SbAsSSe2 (C2/m) by r2SCAN+rVV10+SOC (remark: doubtful: the cell and its end members may not have kept one structure) -> excess enthalpy over a mechanical mixture of R-3m Sb2SSe2 and R-3m As2SSe2 16.10 meV/atom